Calculated properties

RPBE on r²SCAN geometries gives one impact of a neutral 5 eV H atom on rearranged form of amorphous Si3N4 with F and NH (incident along the normal, aimed at a point 0.1 Å from the highest Si atom, on a line that passes 0.69 Å from F 0.6 Å above the top and 0.10 Å from Si 0.8 Å below the top, slab at 0 K, at the moment of the greatest force on the projectile) (remark: not checked against measurements; one trajectory, not a mean; a learned potential made the glass) a system potential energy measured from that of the unperturbed target and the free projectile of 3.91 eV.

PBEsol on r²SCAN geometries predicts that one impact of a neutral 35 eV Ar atom on clean Mo(110) surface (impinging along the normal, 0.1 Å off the middle of the widest gap between top atoms, lateral distances 1.56 Å and 1.72 Å to two Mo atoms at the top, 0 K slab, when the force on the projectile peaks) (remark: not checked against measurements; one trajectory, not a mean) has a system potential energy measured from that of the unperturbed target and the free projectile of 16.14 eV.

RPBE on r²SCAN geometries predicts that one impact of a neutral 5 eV Cl atom on bare monoclinic HfO2(-111) (incident along the normal, on a line that passes 0.80 Å from O 1.2 Å below the top and 1.59 Å from Hf 1.2 Å below the top, slab at 0 K, at the moment of the greatest force on the projectile) (remark: not checked against measurements; one trajectory, not a mean) has a system potential energy measured from that of the unperturbed target and the free projectile of 3.62 eV.

PBEsol on r²SCAN geometries gives one impact of a neutral 25 eV Kr atom on initially clean Si(100)-p(2×2) buckled-dimer surface with Cl at a coverage of 10.2 × 10¹⁴ cm⁻² (θ = 0°, impact point 0.1 Å from the uppermost Si atom, impact parameter 1.85 Å to an Cl at +1.0 Å and 0.10 Å to an Si at 0 Å relative to the top, T<sub>s</sub> = 0 K, at the instant of maximum projectile force) (remark: not checked against measurements; one trajectory, not a mean) a system potential energy measured from that of the unperturbed target and the free projectile of 11.13 eV.

r²SCAN+rVV10 on r²SCAN geometries predicts that one impact of a neutral 15 eV Ar atom on GaN(0001) with 0.75 ML Cl (three per four top-layer Ga atoms) (polar angle 0°, aim offset 0.1 Å from the middle of the largest open gap between the top atoms, incoming line 0.89 Å from Ga (0.1 Å below top) and 0.96 Å from N (0.7 Å below top), 0 K substrate, at the moment the projectile feels the largest force) (remark: not checked against measurements; one trajectory, not a mean) has a system potential energy measured from that of the unperturbed target and the free projectile of 7.85 eV.

PBEsol on r²SCAN geometries predicts that one impact of a neutral 25 eV Ar atom on α-cristobalite SiO2(101) with 4.9 single silanols per nm² (incident along the normal, aimed at a point 0.1 Å from the highest Si atom, on a line that passes 0.87 Å from O at the top and 1.68 Å from H 0.1 Å above the top, slab at 0 K, at the moment of the greatest force on the projectile) (remark: not checked against measurements; one trajectory, not a mean) has a system potential energy measured from that of the unperturbed target and the free projectile of 6.25 eV.

PBEsol on r²SCAN geometries gives one impact of a neutral 25 eV Kr atom on Si<sub>0.5</sub>Ge<sub>0.5</sub>(100)-2×1 passivated with one chlorine atom per dimer atom (θ = 0°, impact point 0.1 Å from the uppermost Si atom, impact parameter 0.64 Å to an Cl at +1.9 Å and 0.10 Å to an Si at 0 Å relative to the top, T<sub>s</sub> = 0 K, at the instant of maximum projectile force) (remark: not checked against measurements; one trajectory, not a mean) a system potential energy measured from that of the unperturbed target and the free projectile of 7.74 eV.

PBEsol on r²SCAN geometries predicts that one impact of a neutral 25 eV Ar atom on free-standing single-layer graphene (incident along the normal, aimed at a point 0.1 Å from the highest C atom, on a line that passes 0.10 Å from C at the top and 1.36 Å from C at the top, slab at 0 K, at the moment of the greatest force on the projectile) (remark: not checked against measurements; one trajectory, not a mean) has a system potential energy measured from that of the unperturbed target and the free projectile of 11.63 eV.

RPBE on r²SCAN geometries gives one impact of a neutral 15 eV Ar atom on initially bare W(110) after adding 14.2 F per nm² (normal-incidence trajectory aimed 0.1 Å off the highest atom (F), 0.08 Å from F at height 1.6 Å above the top and 1.37 Å from top-level W, slab at 0 K, at the moment the force on the projectile is greatest) (remark: not checked against measurements; one trajectory, not a mean) a system potential energy measured from that of the unperturbed target and the free projectile of 6.88 eV.

RPBE on r²SCAN geometries predicts that one impact of a neutral 25 eV Ar atom on initially bare TiN(100), after 5.6 exchanges per nm² of N for O (normal incidence, impact parameter 1.02 Å to a topmost O and 1.35 Å to Ti at 0.2 Å below the top, T = 0 K, at maximum force on the projectile) (remark: not checked against measurements; one trajectory, not a mean) has a system potential energy measured from that of the unperturbed target and the free projectile of 13.00 eV.

r2SCAN predicts that one impact of a neutral 25 eV Xe atom on clean Cu(111) surface (0 K slab, normal-incidence trajectory whose line lies 0.71 Å and 1.90 Å from two Cu atoms at the top, taken at the projectile's force maximum) (remark: not checked against measurements; one trajectory, not a mean) has a system potential energy measured from that of the unperturbed target and the free projectile of 9.14 eV.

r²SCAN+rVV10 on r²SCAN geometries predicts that one impact of a neutral 50 eV Ar atom on monolayer of MoS2 (incident at 75° from the normal, on a line that passes 1.74 Å from S at the top and 1.81 Å from S at the top, slab at 0 K, at the moment of the greatest force on the projectile) (remark: not checked against measurements; one trajectory, not a mean) has a system potential energy measured from that of the unperturbed target and the free projectile of 3.94 eV.

r2SCAN gives one impact of a neutral 25 eV Ar atom on rearranged form of amorphous Al2O3 with F (incident along the normal, aimed at a point 0.1 Å from the middle of the widest gap between the top atoms, on a line that passes 0.39 Å from Al 1.4 Å below the top and 1.55 Å from O 0.9 Å below the top, slab at 0 K, at the moment of the greatest force on the projectile) (remark: not checked against measurements; one trajectory, not a mean; a learned potential made the glass) a system potential energy measured from that of the unperturbed target and the free projectile of 13.52 eV.

RPBE on r²SCAN geometries predicts that one impact of a neutral 15 eV Ar atom on clean amorphous InGaZnO<sub>4</sub> surface (normal incidence, impact line 0.86 Å from an O atom 2.0 Å below the top and 1.02 Å from a Zn atom 2.0 Å below the top, slab at 0 K, at peak force on the projectile) (remark: not checked against measurements; one trajectory, not a mean; a learned potential made the glass) has a system potential energy measured from that of the unperturbed target and the free projectile of 10.01 eV.